Simulation summary

Calculations on the (Mg_C + Si_C) complex in cubic diamond (carbon) (charge +1, spin 1/2, about Cs symmetry, nucleus: C with 3 C at 1.52 to 1.54 Å and 1 Si at 1.82 Å, 3.0 Å from the atom with the most spin, mean of 2 alike) with r2SCAN on HSE06 geometries (remark: probably depends on the cell's size; in a test radical the isotropic part was over 25% off the all-electron value) yield a carbon-13 contact hyperfine coupling of 2.80 MHz and a dipolar part of the ¹³C hyperfine interaction, (A∥ − A_iso)/2 of 2.58 MHz.

Calculations on the point defect Be_Si in 4H-silicon carbide (4H polytype, charge 0, spin 1, on the hexagonal site of Si, about Cs symmetry, nucleus: C with 1 Be at 1.85 Å and 3 Si at 1.86 to 1.88 Å, 3.14 Å from the atom with the most spin) with DD-PBE0 on HSE06 geometries yield a carbon-13 contact hyperfine coupling of 14.0 MHz, a dipolar part of the ¹³C hyperfine interaction, (A∥ − A_iso)/2 of 8.58 MHz and a Voronoi atomic spin population ρ of 0.202 electrons.